Simulation summary

DFT (r2SCAN) predicts that the Y-Li pair (Y<sub>Al</sub>–Li<sub>Al</sub>) in wurtzite aluminum nitride (charge -2) has a Bader partial charge q on one aluminum atom lying 3.6 Å from the defect center of 2.39 e, an Al Bader charge (mean of 2 atoms, 4.0 Å from defect centre) of 2.40 e and an Al Bader charge (mean of 2 atoms, 4.2 Å from defect centre) of 2.39 e.
r2SCAN on r2SCAN+rVV10 geometries predicts that a surface Al atom (bonded to 3 O, and to S of the adsorbate; 0.5 Å above the adsorbate-free surface's top heavy atom) beside intact adsorbed COS on pristine α-Al<sub>2</sub>O<sub>3</sub>(0001) (coverage 0.73 per nm²) has an atoms-in-molecules (AIM) charge on Al in the ground state of 2.44 e and a Bader charge of Al with the core hole (hole charge included) of 2.75 e.
r2SCAN on r2SCAN+rVV10 geometries predicts that a surface Al atom (bonded to 9 Al, and to Zr of the adsorbate; 0.2 Å above the adsorbate-free surface's top heavy atom) beside intact adsorbed ZrCp(NMe2)3 on bare Al(111) surface (coverage 0.91 per nm²) (remark: partly dissociated, with a bond stretched by over 18%) has an atoms-in-molecules (AIM) charge on Al in the ground state of -0.20 e and a Bader charge of Al with the core hole (hole charge included) of -1.54 e.